Simulation summary

Q: What does DD-r2SCAN give for the point defect O$_\text{P}$ in zinc-blende indium phosphide (space group F$\bar{4}$3m, No. 216) (net spin 0 μB at charge +1 and 1 μB at charge 0) (remark: such values missed their lab check)?
A: The relaxation energy (charge +1, from the geometry of charge 0) is 0.12 eV, the Huang Rhys factor (charge +1, from the geometry of charge 0) is 5.2, the effective phonon energy (charge +1, along the +1/0 configuration coordinate) is 20 meV, the relaxation energy (charge 0, from the geometry of charge +1) is 0.12 eV, the Huang Rhys factor (charge 0, from the geometry of charge +1) is 5.0 and the effective phonon energy (charge 0, along the +1/0 configuration coordinate) is 21 meV.

Task: estimate the GGA-PBEsol result for (Al, Nb) co-doped monoclinic HfO$_2$ (P21/c) with 6.25% Al and 6.25% Nb on the cation sites (clamped to the polar phase's (001) plane at +2% biaxial strain, in its own lowest orientation, one quasi-random Hf28Al2Nb2O64 cell) (remark: not checked against measurements).
Answer: shortest edge of the pseudocubic cell 5.076 Å, middle edge of the pseudocubic cell 5.080 Å and longest edge of the pseudocubic cell 5.335 Å

Q: What does r2SCAN-D4//ωB97X-D3(BJ) give for the gas-phase dissociative electron attachment e⁻ + AlH(SMe) → AlH⁻ + SMe (remark: not checked against measurements)?
A: The thermochemical threshold energy at 0 K is 2.24 eV.

Task: estimate the r²SCAN result for C at an interstitial site near the interface between (11$\bar{2}$0)-oriented 4H-SiC and its SiO$_2$ overlayer (0.9 Å into the amorphous SiO2 from interface 1, bonded to 1 C + 1 O at charge +2, bonded to 1 O at charge -2, Fermi level at the VBM of 4H-SiC, against graphite) (remark: one site in one model; includes a wider rearrangement of the stack; the defect moves or rebonds away from this site; not checked against measurements).
Answer: formation energy (charge 0) 1.05 eV

Q: What does rev-vdW-DF2 give for the elementary step hfac* + N$_2$H$_4$* → H(hfac)* + NH$_2$NH* over Cu(111) (Hhfac: hexafluoroacetylacetone (enol), hfac: hexafluoroacetylacetonate)?
A: The N-H distance in the transition state (breaking bond) is 1.67 Å, the O-H distance in the transition state (forming bond) is 1.05 Å, the magnitude of the transition state's imaginary frequency (rigid slab) is 223 cm-1, the net Bader charge on the adsorbate in the transition state is -0.53 e and the zero-point correction to the forward barrier is -0.05 eV.

Q: What does HSE06 on r2SCAN geometries give for an O atom (bonded to 2 Ga and 1 Zn at 1.84 to 1.98 Å) in a-InGaZnO (In:Ga:Zn = 2:3:1) (defect-free, quenched sample 2) (remark: such values missed their lab check; a learned potential made the glass)?
A: The quadrupole coupling C_Q of ¹⁷O is 6.17 MHz.

Task: estimate the rev-vdW-DF2 result for the loss of one F atom from adsorbed SiHF$_2$ to the Co/Si-terminated CoSi(100) surface, leaving SiHF* and F* (remark: not checked against measurements).
Answer: reaction energy (each species adsorbed separately) 0.57 eV

Task: estimate the r²SCAN result for an O atom (bonded to 2 In and 1 Ga at 1.84 to 2.11 Å) in non-crystalline InGaZnO$_4$ formed by cooling at 270 kelvin per picosecond (defect-free, quenched sample 7) (remark: such values missed their lab check; a learned potential made the glass).
Answer: quadrupole coupling C_Q of ¹⁷O 6.02 MHz and field-gradient asymmetry η 0.23

Q: What does HSE06 + transition-state theory with a kT/h prefactor give for an O vacancy near the interface of amorphous Al$_2$O$_3$ on the (001) surface of bixbyite In$_2$O$_3$ (1.2 Å into the amorphous Al2O3 from interface 1, total charge +1, reaction: H in the O vacancy → the vacancy + H on a nearby anion) (remark: one path at one site in one model; may include a change elsewhere in the stack; not checked against measurements)?
A: The log10 of the zero-point-corrected forward rate per second (at 125 °C) is -4.7, the log10 of the zero-point-corrected forward rate per second (at 400 °C) is 2.8, the log10 of the zero-point-corrected reverse rate per second (at 125 °C) is 8.2 and the log10 of the zero-point-corrected reverse rate per second (at 400 °C) is 10.4.

Task: estimate the r²SCAN result for a Ga atom (neighbours O at 1.89, 1.96, 1.98 and 2.08 Å; H at 1.63 Å; nearest metal Ga at 2.96 Å; 1.63 Å from the defect) at an O vacancy holding one H (charge -1; as H on metal; the missing O was bonded to 1 Ga and 3 Zn; nearest metals Zn at 1.5 Å, Zn at 1.6 Å, Zn at 1.8 Å, Zn at 2.0 Å and Zn at 3.3 Å) in amorphous Ga-Zn-O with Ga:Zn = 1:2 (remark: not checked against measurements; a learned potential made the glass; metals trap two of the electrons, and in HSE06 such forms are almost never as stable as charge +1; without the cell's charged background, about 0.2 eV higher per unit of positive charge; with the core hole its sign may differ).
Answer: initial-state Ga 1s binding-energy shift (relative to its element's mean in the defect-free film) 0.23 eV and initial-state Ga 1s binding-energy shift (relative to the same atom without the defect) 0.09 eV

Task: estimate the detailed balance with unit sticking on r2SCAN+rVV10//rev-vdW-DF2 result for cyclo[C(CH$_2$CH$_3$)CH$_2$CH$_2$CH$_2$CH] adsorbed on RuSi(110) (CsCl structure) with mixed Ru/Si termination (remark: the same calculation in rev-vdW-DF2 missed its lab check on binding energies).
Answer: log10 of the desorption rate constant in s⁻¹ (200 °C) 7.6, log10 of the desorption rate constant in s⁻¹ (300 °C) 9.4 and log10 of the desorption rate constant in s⁻¹ (400 °C) 10.7

Task: estimate the r2SCAN with semicore states result for a Ga atom (bonded to 4 O at 1.80 to 1.89 Å) in a-InGaZnO (In:Ga:Zn = 1:1:2) (defect-free, quenched sample 2) (remark: such values missed their lab check; a learned potential made the glass).
Answer: quadrupole coupling C_Q of ⁷¹Ga -14.8 MHz

Task: estimate the DD-RSH-CAM result for interstitial Mg in B-Ta2O5 (space group C2/c) (remark: a lower state may be missing; this method missed its lab check on levels).
Answer: zero phonon line (hole capture at charge +1) 5.11 eV, relaxation energy (hole capture at charge +1) 0.80 eV, mean phonon energy (hole capture at charge +1) 91 meV, lower bound on the Huang Rhys factor (hole capture at charge +1) 8.8, classical barrier to nonradiative capture (hole capture at charge +1) 5.77 eV and emission peak if radiative (hole capture at charge +1) 4.31 eV

Task: estimate the transition-state theory on rev-vdW-DF2//r2SCAN+rVV10 result for the reaction Hf(NMe2)4 → Hf(NMe2)3* + NMe2* (Hf(NMe2)4 = tetrakis(dimethylamido)hafnium) at a full inhibitor layer of hexanethiol (bound by HexSH → C6H13S* + ½ H2; 5.7 per nm²), less one molecule per cell, on bare (0001) face of ruthenium (1.57 nm² cell, gas at 10 Pa) (remark: not checked against measurements; a structure isn't fully relaxed; from a constrained structure, not a true saddle; with estimated vibrations).
Answer: log10 of the rate constant of the reaction from the adsorbed state in s⁻¹ (250 °C) -56.9

Q: What does RPBE//rev-vdW-DF2 give for Al(C$_2$H$_5$)$_3$I* + ScI$_2$* -> Al(C$_2$H$_5$)$_2$I* + Sc(C$_2$H$_5$)I$_2$* on Al/Sc-terminated Al$_3$Sc (111) (remark: this method puts whole depositions too far uphill; an adsorbate has partly split)?
A: The reaction energy (each species adsorbed separately) is -0.53 eV.

Q: What does r2SCAN + transition-state theory with r2SCAN vibrations give for a vacancy on the Ni sublattice at the Si-terminated (011) surface of MnP-type NiSi (ideal cut, lowest-energy termination) (remark: this method missed its lab check on pure metals' adatoms; a lower path may exist; may not be converged with the cell's size)?
A: The log10 of the defect's own diffusion coefficient in cm²/s at 300 °C (across [100]) is -12.1, the log10 of the surface mass-transport diffusivity δD in cm³/s at 100 °C (across [100], stoichiometric crystal) is -34.7, the log10 of the surface mass-transport diffusivity δD in cm³/s at 300 °C (across [100], stoichiometric crystal) is -25.7 and the log10 of the surface mass-transport diffusivity δD in cm³/s at 400 °C (across [100], stoichiometric crystal) is -23.2.

Task: estimate the HSE result for the point defect Y$_\text{Hf}$ in monoclinic hafnium oxide (space group P2$_1$/c, No. 14) (charge +1, spin 1, about C1 symmetry, nucleus: O with 3 Hf at 2.09 to 2.25 Å and 1 O at 2.38 Å, 3.87 Å from the atom with the most spin) (remark: a lower, rearranged state exists).
Answer: net p spin on the atom (in its PAW sphere) 0.389 electrons

Task: estimate the rev-vdW-DF2 result for the reaction AlH3F* → AlH2F* + H* on Al-terminated γ-TiAl(110) (remark: this method puts whole depositions too far uphill; a bond is so stretched that an adsorbate may be little more than its pieces).
Answer: reaction energy (each species adsorbed separately) -0.17 eV

Task: estimate the scalar-relativistic r2SCAN result for an isolated Na⁰–Hg⁰ atom pair (lowest electronic state found, the interaction energy over the bare nuclei's repulsion) (remark: not checked against measurements).
Answer: screening function (1.2 Å apart) 0.00471, screening function (1.3 Å apart) 0.00340, screening function (1.4 Å apart) 0.00247, screening function (1.5 Å apart) 0.00181, screening function (1.6 Å apart) 0.00134 and screening function (1.8 Å apart) 0.000736

Task: estimate the rev-vdW-DF2 result for the reaction CH* → C* + H* on Si-terminated C49-TiSi2(021) (axes a < c < b) (remark: not checked against measurements).
Answer: reaction energy (each species adsorbed separately) 0.19 eV

Q: What does HSE give for interstitial H near the interface of amorphous HfO2 on amorphous SiO2 (5.5 Å into the amorphous HfO2 from interface 2, bonded to 1 O at charge +2, bonded to 3 Hf at charge -1) (remark: one site in one model; one charge is only metastable; the glass itself may hold the carrier; a charge may be bound only by the small cell; this method missed its lab check; includes rebonding)?
A: The vertical level above valence band of amorphous HfO2 (charge +2 to +1) is 2.18 eV, the relaxation energy after the vertical transition (charge +2 to +1) is 2.40 eV and the mass-weighted displacement ΔQ between the charge states (+2/+1) is 12.4 amu^½ Å.

Q: What does rev-vdW-DF2 give for a 2-atom Ru cluster on graphene (lowest form found, unreacted with the surface) (remark: the same calculation in r2SCAN+rVV10 missed its lab check)?
A: The binding energy per atom against isolated adatoms (positive if bound) is 0.89 eV, the energy to detach one atom as an isolated adatom is 1.77 eV, the energy per atom relative to the bulk metal is 4.44 eV and the binding energy per atom against free atoms (positive if bound) is 2.72 eV.

Task: estimate the ωB97M-V/C-PCM//B3LYP-D4 result for Ge-O bond breaking by Cl⁻(aq) in GeO$_2$ modeled as a Ge(OH)$_3$-OGe(OH)$_3$ cluster (3 further explicit waters, etchant at 1 mol/L, associative path) (remark: this method missed its lab check; the change with temperature is unreliable).
Answer: log10 of the Eyring rate per bond in s⁻¹ (80 °C, 1 mol/L of etchant) 0.5

Q: What does PBEsol ΔSCF on r2SCAN geometries give for the point defect O$_\text{i}$ in c-indium oxide (charge -2, atom: O with 4 In at 2.14 to 2.21 Å and 6 O at 2.56 to 2.61 Å, part of the defect) (remark: such values missed their lab check)?
A: The core-level O 1s binding-energy shift (relative to the perfect crystal) is -1.99 eV.

Task: estimate the transition-state theory on RPBE with r2SCAN+rVV10's prefactor result for Ir/Ir(111), single adatom at an A-type step with alternating Ir and Ta edge atoms (remark: the same calculation in r2SCAN+rVV10 missed its lab check on barriers; the added element's arrangement is assumed; the prefactor is assumed, and may be tenfold off).
Answer: rate per path of descending the step by exchange (25 °C) 49 s⁻¹, rate per path of descending the step by exchange (100 °C) 6900 s⁻¹, rate per path of descending the step by exchange (250 °C) 1.9e+06 s⁻¹ and rate per path of descending the step by exchange (400 °C) 4.4e+07 s⁻¹

Task: estimate the ωB97M-V//ωB97X-D3(BJ) result for the gas-phase dissociation SeH(SiH3)⁺ → Se(SiH3)⁺ + H (remark: not checked against measurements).
Answer: dissociation energy at 0 K 3.19 eV

Task: estimate the ωB97M-V//ωB97X-D3(BJ) result for the gas-phase dissociative ionization e⁻ + BH2(NMe3) → BH(NMe3)⁺ + H + 2 e⁻ (remark: not checked against measurements).
Answer: thermochemical threshold energy at 0 K 9.77 eV

Q: What does HSE06-D3(BJ)//r2SCAN+rVV10 give for the reaction O-[C3H9Si]* + Ru(EtCp)2 → O-Ru(EtCp)* + [C3H9Si]EtCp (Ru(EtCp)2 = bis(ethylcyclopentadienyl)ruthenium) at a full inhibitor layer of (dimethylamino)trimethylsilane (bound by SiMe3(NMe2) + H* → SiC3H9* + C2H7N; 2.8 per nm²), less one molecule per cell, on a-SiO$_2$ slab with 4.1 surface OH per nm² (1.45 nm² cell) (remark: not checked against measurements; one patch of a glass that a learned potential made; the slab has a lower form)?
A: The reaction energy (from the separated reactants to the adsorbed products) is 3.02 eV.

Task: estimate the optB88-vdW//rev-vdW-DF2 result for the elementary step MoF$_6$* + B* ⟶ MoF$_5$* + BF* on B-precovered Mo(110) at 23.2 B per nm² (1.12 nm² cell) (remark: this method puts whole depositions too far uphill; a ligand has nearly left the adsorbed molecule).
Answer: reaction energy (each species adsorbed separately) -1.98 eV

Q: What does ωB97M-V//ωB97X-D3(BJ) give for gas-phase elimination of the OH⁻ anion from HfF(OH)$_2$⁻ to leave HfF(OH) (remark: not checked against measurements)?
A: The dissociation energy at 0 K is 4.33 eV.

Q: What does transition-state theory on r2SCAN+rVV10 (no better than guessing on published processes) give for the initial uptake of MoCl5 after the inhibitor 1,3-dimethylimidazol-2-ylidene (100 Pa; a layer with a one-molecule gap in each cell wherever it stays) on TiN(100) (bare) versus OH-terminated a-SiO$_2$ at 4.1 per nm² (precursor at 10 Pa) (remark: this method missed its lab check on sticking probabilities; first steps on ideal surfaces, not a film's selectivity; one patch of a glass that a learned potential made; the slab has a lower form; this approach missed its lab check on selectivity; uptake on SiO2 may be too low; uptake on TiN(100) may be too high)?
A: The log10 of the uptake rate on TiN(100) over that on SiO2 (250 °C) is 1.0, the log10 of the uptake rate on TiN(100) over that on SiO2 (400 °C) is 1.8 and the log10 of the uptake rate on TiN(100) over that on SiO2 (550 °C) is 2.2.

Q: What does LC-ωPBE-D3(BJ)/SMD//B3LYP-D4 give for the breaking of the Si-O bond in a cluster model of SiO$_2$, Si(OSiH$_3$)F$_2$-OSiH$_3$, on reaction with HF in the aqueous phase (3 further explicit waters, etchant at 1 mol/L, associative path) (remark: this method missed its lab check)?
A: The Gibbs energy of the reactant complex relative to the separated reactants (25 °C) is 26.5 kJ/mol, the Gibbs energy of the first transition state relative to the separated reactants (Si-F forms and 2 H transfers, 25 °C) is 43.8 kJ/mol, the Gibbs energy of the first intermediate relative to the separated reactants (adduct, 25 °C) is 22.6 kJ/mol, the Gibbs energy of the second intermediate relative to the separated reactants (adduct, 25 °C) is 37.2 kJ/mol, the Gibbs energy of the third transition state relative to the separated reactants (Si-O breaks, 25 °C) is 49.0 kJ/mol and the Gibbs energy of the product complex relative to the separated reactants (25 °C) is 29.7 kJ/mol.